Simulation summary

compound, symmetry, theory, result
rhombohedral InYTe2, "R3m, #160", vdW-DF2, heat of formation -1.12 eV per atom
tetragonal Ta3W2Cu, "P4/mmm, #123", HSE06, elastic stiffness constant C33 310.6 GPa; elastic stiffness constant C44 40.07 GPa; VRH Poisson's ratio 0.388; aggregate compressional wave velocity V_P 4.200 km/s; S-wave velocity of the polycrystalline material 1.794 km/s; Debye temperature (elastic) 238.0 K
tetragonal LaNiRuSn2, "I-4m2, #119", PBEsol, B_0 105 GPa
MnNi7, Fm-3m, PBEsol+DMFT, largest long-lived d-shell local moment in the paramagnetic state 3.580 Bohr magnetons; maximum short-time (τ = 0) d-shell moment 3.730 Bohr magnetons